Calculated properties

AlH(CH3)2 surface species on a RuAl(100) slab with aluminum termination
functional: optB88-vdW//rev-vdW-DF2
remark: the same calculation in rev-vdW-DF2 missed its lab check on binding energies
adsorption Gibbs free energy ΔG_ads(T, p) at T = 200 °C and p = 10 Pa, harmonic approximation: -0.53 eV
adsorption Gibbs free energy ΔG_ads(T, p) at T = 300 °C and p = 10 Pa, harmonic approximation: -0.24 eV
adsorption Gibbs free energy ΔG_ads(T, p) at T = 400 °C and p = 10 Pa, harmonic approximation: 0.05 eV

Al(CH3CH(CH2)CH3)2I on the Al termination of Al3Ta(110)
functional: optB88-vdW//rev-vdW-DF2
remark: the same calculation in rev-vdW-DF2 missed its lab check on binding energies; some starts fell apart, so it may be short-lived
adsorption Gibbs free energy ΔG_ads(T, p) at T = 200 °C and p = 10 Pa, harmonic approximation: -0.21 eV
adsorption Gibbs free energy ΔG_ads(T, p) at T = 300 °C and p = 10 Pa, harmonic approximation: 0.09 eV
adsorption Gibbs free energy ΔG_ads(T, p) at T = 400 °C and p = 10 Pa, harmonic approximation: 0.39 eV

WF4 adspecies on the Si termination of tetragonal WSi2(112)
functional: rev-vdW-DF2
remark: this method missed its lab check on binding energies; some starts fell apart, so it may be short-lived
adsorption Gibbs free energy ΔG_ads(T, p) at T = 200 °C and p = 10 Pa, harmonic approximation: -1.22 eV
adsorption Gibbs free energy ΔG_ads(T, p) at T = 300 °C and p = 10 Pa, harmonic approximation: -0.96 eV
adsorption Gibbs free energy ΔG_ads(T, p) at T = 400 °C and p = 10 Pa, harmonic approximation: -0.70 eV

adsorbed Al(CH3CH(CH2)CH3)2[MeC(NMe)2] on the aluminum/iridium-terminated (110) surface of IrAl, Me-amd: N,N'-dimethylacetamidinate
functional: optB88-vdW//rev-vdW-DF2
remark: the same calculation in rev-vdW-DF2 missed its lab check on binding energies
adsorption Gibbs free energy ΔG_ads(T, p) at T = 200 °C and p = 10 Pa, harmonic approximation: -0.66 eV
adsorption Gibbs free energy ΔG_ads(T, p) at T = 300 °C and p = 10 Pa, harmonic approximation: -0.30 eV
adsorption Gibbs free energy ΔG_ads(T, p) at T = 400 °C and p = 10 Pa, harmonic approximation: 0.06 eV

CH3Cl adsorbed on the N-terminated (10-11) surface of ε-TaN
functional: RPBE//rev-vdW-DF2
remark: the same calculation in rev-vdW-DF2 missed its lab check on binding energies
adsorption Gibbs free energy ΔG_ads(T, p) at T = 200 °C and p = 10 Pa, harmonic approximation: 0.66 eV
adsorption Gibbs free energy ΔG_ads(T, p) at T = 300 °C and p = 10 Pa, harmonic approximation: 0.88 eV
adsorption Gibbs free energy ΔG_ads(T, p) at T = 400 °C and p = 10 Pa, harmonic approximation: 1.10 eV

HCN on Si-terminated HfSi(210) (b < c < a setting)
functional: RPBE//rev-vdW-DF2
remark: the same calculation in rev-vdW-DF2 missed its lab check on binding energies
adsorption Gibbs free energy ΔG_ads(T, p) at T = 200 °C and p = 10 Pa, harmonic approximation: 0.29 eV
adsorption Gibbs free energy ΔG_ads(T, p) at T = 300 °C and p = 10 Pa, harmonic approximation: 0.55 eV
adsorption Gibbs free energy ΔG_ads(T, p) at T = 400 °C and p = 10 Pa, harmonic approximation: 0.81 eV

Al(CH3CH(CH2)CH3)2(CH3) adsorbed on Al-terminated Al3Ti(110)
functional: r²SCAN+rVV10//rev-vdW-DF2
remark: the same calculation in rev-vdW-DF2 missed its lab check on binding energies; some starts fell apart, so it may be short-lived
adsorption Gibbs free energy ΔG_ads(T, p) at T = 200 °C and p = 10 Pa, harmonic approximation: 0.41 eV
adsorption Gibbs free energy ΔG_ads(T, p) at T = 300 °C and p = 10 Pa, harmonic approximation: 0.72 eV
adsorption Gibbs free energy ΔG_ads(T, p) at T = 400 °C and p = 10 Pa, harmonic approximation: 1.02 eV

CH3CH2CH3(ads) on Ni(111)
functional: r²SCAN+rVV10//rev-vdW-DF2
remark: the same calculation in rev-vdW-DF2 missed its lab check on binding energies
adsorption Gibbs free energy ΔG_ads(T, p) at T = 200 °C and p = 10 Pa, harmonic approximation: 0.62 eV
adsorption Gibbs free energy ΔG_ads(T, p) at T = 300 °C and p = 10 Pa, harmonic approximation: 0.84 eV
adsorption Gibbs free energy ΔG_ads(T, p) at T = 400 °C and p = 10 Pa, harmonic approximation: 1.05 eV

C2H4(ads) on β-Mo2N(001) (Mo/N-term.)
functional: rev-vdW-DF2
remark: this method missed its lab check on binding energies
adsorption Gibbs free energy ΔG_ads(T, p) at T = 200 °C and p = 10 Pa, harmonic approximation: -0.38 eV
adsorption Gibbs free energy ΔG_ads(T, p) at T = 300 °C and p = 10 Pa, harmonic approximation: -0.13 eV
adsorption Gibbs free energy ΔG_ads(T, p) at T = 400 °C and p = 10 Pa, harmonic approximation: 0.12 eV

adsorbed cyclo[CH(SiI3)CHCHCHCH] on the Si-terminated tetragonal MoSi2(112) surface
functional: rev-vdW-DF2
remark: this method missed its lab check on binding energies
adsorption Gibbs free energy ΔG_ads(T, p) at T = 200 °C and p = 10 Pa, harmonic approximation: -0.55 eV
adsorption Gibbs free energy ΔG_ads(T, p) at T = 300 °C and p = 10 Pa, harmonic approximation: -0.22 eV
adsorption Gibbs free energy ΔG_ads(T, p) at T = 400 °C and p = 10 Pa, harmonic approximation: 0.10 eV

SiCl4(ads) on W(110)
functional: optB88-vdW//rev-vdW-DF2
remark: the same calculation in rev-vdW-DF2 missed its lab check on binding energies
adsorption Gibbs free energy ΔG_ads(T, p) at T = 200 °C and p = 10 Pa, harmonic approximation: 0.57 eV
adsorption Gibbs free energy ΔG_ads(T, p) at T = 300 °C and p = 10 Pa, harmonic approximation: 0.80 eV
adsorption Gibbs free energy ΔG_ads(T, p) at T = 400 °C and p = 10 Pa, harmonic approximation: 1.03 eV

CH3NC(CH3)NCH2 adspecies on the Al termination of CuAl2(001) (theta phase)
functional: r²SCAN+rVV10//rev-vdW-DF2
remark: the same calculation in rev-vdW-DF2 missed its lab check on binding energies
adsorption Gibbs free energy ΔG_ads(T, p) at T = 200 °C and p = 10 Pa, harmonic approximation: -2.31 eV
adsorption Gibbs free energy ΔG_ads(T, p) at T = 300 °C and p = 10 Pa, harmonic approximation: -2.00 eV
adsorption Gibbs free energy ΔG_ads(T, p) at T = 400 °C and p = 10 Pa, harmonic approximation: -1.70 eV

N2 adsorbed on Al-terminated γ-TiAl(110)
functional: rev-vdW-DF2
remark: this method missed its lab check on binding energies
adsorption Gibbs free energy ΔG_ads(T, p) at T = 200 °C and p = 10 Pa, harmonic approximation: -0.04 eV
adsorption Gibbs free energy ΔG_ads(T, p) at T = 300 °C and p = 10 Pa, harmonic approximation: 0.21 eV
adsorption Gibbs free energy ΔG_ads(T, p) at T = 400 °C and p = 10 Pa, harmonic approximation: 0.46 eV

EtCpH* on Co(0001), EtCpH: 1-ethylcyclopentadiene
functional: r²SCAN+rVV10//rev-vdW-DF2
remark: the same calculation in rev-vdW-DF2 missed its lab check on binding energies
adsorption Gibbs free energy ΔG_ads(T, p) at T = 200 °C and p = 10 Pa, harmonic approximation: -0.56 eV
adsorption Gibbs free energy ΔG_ads(T, p) at T = 300 °C and p = 10 Pa, harmonic approximation: -0.26 eV
adsorption Gibbs free energy ΔG_ads(T, p) at T = 400 °C and p = 10 Pa, harmonic approximation: 0.02 eV

CH3NCCH2 adsorbed on Al/Sc-terminated Al3Sc(111)
functional: rev-vdW-DF2
remark: this method missed its lab check on binding energies
adsorption Gibbs free energy ΔG_ads(T, p) at T = 200 °C and p = 10 Pa, harmonic approximation: -1.11 eV
adsorption Gibbs free energy ΔG_ads(T, p) at T = 300 °C and p = 10 Pa, harmonic approximation: -0.82 eV
adsorption Gibbs free energy ΔG_ads(T, p) at T = 400 °C and p = 10 Pa, harmonic approximation: -0.53 eV

cyclo[CH2CH2CH2CHCH] adsorbed on Si-terminated C49-TiSi2(021) (axes a < c < b)
functional: rev-vdW-DF2
remark: this method missed its lab check on binding energies
adsorption Gibbs free energy ΔG_ads(T, p) at T = 200 °C and p = 10 Pa, harmonic approximation: 0.11 eV
adsorption Gibbs free energy ΔG_ads(T, p) at T = 300 °C and p = 10 Pa, harmonic approximation: 0.39 eV
adsorption Gibbs free energy ΔG_ads(T, p) at T = 400 °C and p = 10 Pa, harmonic approximation: 0.67 eV

NbCl4 surface species on a NbSi2(10-12) slab with silicon termination
functional: r²SCAN+rVV10//rev-vdW-DF2
remark: the same calculation in rev-vdW-DF2 missed its lab check on binding energies
adsorption Gibbs free energy ΔG_ads(T, p) at T = 200 °C and p = 10 Pa, harmonic approximation: -1.36 eV
adsorption Gibbs free energy ΔG_ads(T, p) at T = 300 °C and p = 10 Pa, harmonic approximation: -1.06 eV
adsorption Gibbs free energy ΔG_ads(T, p) at T = 400 °C and p = 10 Pa, harmonic approximation: -0.77 eV

AlCl adsorbed on RhAl(110) exposing both Al and Rh atoms
functional: RPBE//rev-vdW-DF2
remark: the same calculation in rev-vdW-DF2 missed its lab check on binding energies
adsorption Gibbs free energy ΔG_ads(T, p) at T = 200 °C and p = 10 Pa, harmonic approximation: -1.49 eV
adsorption Gibbs free energy ΔG_ads(T, p) at T = 300 °C and p = 10 Pa, harmonic approximation: -1.25 eV
adsorption Gibbs free energy ΔG_ads(T, p) at T = 400 °C and p = 10 Pa, harmonic approximation: -1.02 eV

BH2Cl(ads) on Ru(0001)
functional: optB88-vdW//rev-vdW-DF2
remark: the same calculation in rev-vdW-DF2 missed its lab check on binding energies
adsorption Gibbs free energy ΔG_ads(T, p) at T = 200 °C and p = 10 Pa, harmonic approximation: -1.18 eV
adsorption Gibbs free energy ΔG_ads(T, p) at T = 300 °C and p = 10 Pa, harmonic approximation: -0.91 eV
adsorption Gibbs free energy ΔG_ads(T, p) at T = 400 °C and p = 10 Pa, harmonic approximation: -0.65 eV

SiH2I2 adspecies on the Si-terminated (011) surface of IrSi (cell axes b < a < c)
functional: r²SCAN+rVV10//rev-vdW-DF2
remark: the same calculation in rev-vdW-DF2 missed its lab check on binding energies; some starts fell apart, so it may be short-lived
adsorption Gibbs free energy ΔG_ads(T, p) at T = 200 °C and p = 10 Pa, harmonic approximation: 0.41 eV
adsorption Gibbs free energy ΔG_ads(T, p) at T = 300 °C and p = 10 Pa, harmonic approximation: 0.67 eV
adsorption Gibbs free energy ΔG_ads(T, p) at T = 400 °C and p = 10 Pa, harmonic approximation: 0.92 eV

BH2Cl(ads) on Ir(111)
functional: r²SCAN+rVV10//rev-vdW-DF2
remark: the same calculation in rev-vdW-DF2 missed its lab check on binding energies
adsorption Gibbs free energy ΔG_ads(T, p) at T = 200 °C and p = 10 Pa, harmonic approximation: -1.20 eV
adsorption Gibbs free energy ΔG_ads(T, p) at T = 300 °C and p = 10 Pa, harmonic approximation: -0.94 eV
adsorption Gibbs free energy ΔG_ads(T, p) at T = 400 °C and p = 10 Pa, harmonic approximation: -0.69 eV

atomic Cl adsorbed on Ni/Si-terminated NiSi(010) (axes b < a < c)
functional: r²SCAN+rVV10//rev-vdW-DF2
remark: the same calculation in rev-vdW-DF2 missed its lab check on binding energies
adsorption Gibbs free energy ΔG_ads(T, p) at T = 200 °C and p = 10 Pa, harmonic approximation: -2.79 eV
adsorption Gibbs free energy ΔG_ads(T, p) at T = 300 °C and p = 10 Pa, harmonic approximation: -2.59 eV
adsorption Gibbs free energy ΔG_ads(T, p) at T = 400 °C and p = 10 Pa, harmonic approximation: -2.39 eV

AlBr3(ads) on Mo(111)
functional: rev-vdW-DF2
remark: this method missed its lab check on binding energies; some starts fell apart, so it may be short-lived
adsorption Gibbs free energy ΔG_ads(T, p) at T = 200 °C and p = 10 Pa, harmonic approximation: -2.87 eV
adsorption Gibbs free energy ΔG_ads(T, p) at T = 300 °C and p = 10 Pa, harmonic approximation: -2.60 eV
adsorption Gibbs free energy ΔG_ads(T, p) at T = 400 °C and p = 10 Pa, harmonic approximation: -2.35 eV

SiBr3CH3 surface species on a Mo3Si(110) slab with silicon termination
functional: r²SCAN+rVV10//rev-vdW-DF2
remark: the same calculation in rev-vdW-DF2 missed its lab check on binding energies; an adsorbed state has a lower form, perhaps behind a barrier
adsorption Gibbs free energy ΔG_ads(T, p) at T = 200 °C and p = 10 Pa, harmonic approximation: 0.60 eV
adsorption Gibbs free energy ΔG_ads(T, p) at T = 300 °C and p = 10 Pa, harmonic approximation: 0.86 eV
adsorption Gibbs free energy ΔG_ads(T, p) at T = 400 °C and p = 10 Pa, harmonic approximation: 1.11 eV

SiI2 surface species on a TaSi2(10-12) slab with silicon termination
functional: RPBE//rev-vdW-DF2
remark: the same calculation in rev-vdW-DF2 missed its lab check on binding energies; some starts fell apart, so it may be short-lived
adsorption Gibbs free energy ΔG_ads(T, p) at T = 200 °C and p = 10 Pa, harmonic approximation: 0.01 eV
adsorption Gibbs free energy ΔG_ads(T, p) at T = 300 °C and p = 10 Pa, harmonic approximation: 0.28 eV
adsorption Gibbs free energy ΔG_ads(T, p) at T = 400 °C and p = 10 Pa, harmonic approximation: 0.55 eV

Rh(211) with adsorbed cyclo-C(CHCH3)CHCHCHCH
functional: r²SCAN+rVV10//rev-vdW-DF2
remark: the same calculation in rev-vdW-DF2 missed its lab check on binding energies; the slab's lower magnetic state isn't used
adsorption Gibbs free energy ΔG_ads(T, p) at T = 200 °C and p = 10 Pa, harmonic approximation: -2.74 eV
adsorption Gibbs free energy ΔG_ads(T, p) at T = 300 °C and p = 10 Pa, harmonic approximation: -2.44 eV
adsorption Gibbs free energy ΔG_ads(T, p) at T = 400 °C and p = 10 Pa, harmonic approximation: -2.14 eV

SiCl3OH surface species on a Mo5Si3(110) slab with silicon termination
functional: r²SCAN+rVV10//rev-vdW-DF2
remark: the same calculation in rev-vdW-DF2 missed its lab check on binding energies
adsorption Gibbs free energy ΔG_ads(T, p) at T = 200 °C and p = 10 Pa, harmonic approximation: 0.77 eV
adsorption Gibbs free energy ΔG_ads(T, p) at T = 300 °C and p = 10 Pa, harmonic approximation: 1.02 eV
adsorption Gibbs free energy ΔG_ads(T, p) at T = 400 °C and p = 10 Pa, harmonic approximation: 1.27 eV

Cu(hfac)(cod) adsorbed on Cu(111), cod: 1,5-cyclooctadiene, hfac: hexafluoroacetylacetonate
functional: rev-vdW-DF2
remark: this method missed its lab check on binding energies; some starts fell apart, so it may be short-lived
adsorption Gibbs free energy ΔG_ads(T, p) at T = 200 °C and p = 10 Pa, harmonic approximation: 0.37 eV
adsorption Gibbs free energy ΔG_ads(T, p) at T = 300 °C and p = 10 Pa, harmonic approximation: 0.66 eV
adsorption Gibbs free energy ΔG_ads(T, p) at T = 400 °C and p = 10 Pa, harmonic approximation: 0.94 eV

Al(EtCp)Cl2 adsorbed on Al/Ni-terminated NiAl(110)
functional: rev-vdW-DF2
remark: this method missed its lab check on binding energies
adsorption Gibbs free energy ΔG_ads(T, p) at T = 200 °C and p = 10 Pa, harmonic approximation: -0.40 eV
adsorption Gibbs free energy ΔG_ads(T, p) at T = 300 °C and p = 10 Pa, harmonic approximation: -0.12 eV
adsorption Gibbs free energy ΔG_ads(T, p) at T = 400 °C and p = 10 Pa, harmonic approximation: 0.14 eV

CH3NCH2 on δ-Ni2Si(100), Ni-terminated, in the b < a < c axis setting
functional: rev-vdW-DF2
remark: this method missed its lab check on binding energies
adsorption Gibbs free energy ΔG_ads(T, p) at T = 200 °C and p = 10 Pa, harmonic approximation: -0.24 eV
adsorption Gibbs free energy ΔG_ads(T, p) at T = 300 °C and p = 10 Pa, harmonic approximation: 0.00 eV
adsorption Gibbs free energy ΔG_ads(T, p) at T = 400 °C and p = 10 Pa, harmonic approximation: 0.25 eV

AlCpCl2 adsorbed on Al/Co-terminated CoAl(110)
functional: r²SCAN+rVV10//rev-vdW-DF2
remark: the same calculation in rev-vdW-DF2 missed its lab check on binding energies; the slab's lower magnetic state isn't used
adsorption Gibbs free energy ΔG_ads(T, p) at T = 200 °C and p = 10 Pa, harmonic approximation: -2.19 eV
adsorption Gibbs free energy ΔG_ads(T, p) at T = 300 °C and p = 10 Pa, harmonic approximation: -1.88 eV
adsorption Gibbs free energy ΔG_ads(T, p) at T = 400 °C and p = 10 Pa, harmonic approximation: -1.58 eV

CH3CCC(CH3)O adsorbed on Co/Si-terminated CoSi2(110)
functional: r²SCAN+rVV10//rev-vdW-DF2
remark: the same calculation in rev-vdW-DF2 missed its lab check on binding energies
adsorption Gibbs free energy ΔG_ads(T, p) at T = 200 °C and p = 10 Pa, harmonic approximation: -1.84 eV
adsorption Gibbs free energy ΔG_ads(T, p) at T = 300 °C and p = 10 Pa, harmonic approximation: -1.52 eV
adsorption Gibbs free energy ΔG_ads(T, p) at T = 400 °C and p = 10 Pa, harmonic approximation: -1.20 eV